When a neutral Ta-site vacancy (VTa) (site 2 of 2) in Ta₂TiMoS₈ (Pmm2) (24 atoms per supercell, pure elements as reference) is calculated with optB88-vdW (remark: doubtful: it includes the strain energy of another functional's geometry), the formation energy is 5.3 eV.